Simulation summary

* amorphous-phase InGaZnO4, O vacancy holding two H (charge +1; with a neutral H atom or a hole on O): r2SCAN (remark: not checked against measurements; a learned potential made the glass; such forms are almost never the stable ones; some sites aren't minima in HSE06; most sites ionize in HSE06) SD of the complete ESR hyperfine pattern from In, Ga and H (5-site average) 18.0 mT, standard deviation σ of the entire electron paramagnetic resonance spectrum due to indium, gallium and hydrogen hyperfine splittings, smallest of 5 sites 15.5 mT, greatest overall electron spin resonance rms line width due to In, Ga and H hyperfine structure among 5 sites 22.7 mT, spread in overall ESR rms width from combined In, Ga and H hfs (1σ over 5 sites) 3.2 mT